Simulation summary

1. K2AgLuCl6 [Fm-3m], at 1 GPa: HSE06+D3(BJ)-ATM calculated direct band gap 5.519 eV